Computed values

Crystal, Space group, Functional, Theoretical band gap [eV]
LaCO, C2/m, M11, 9.36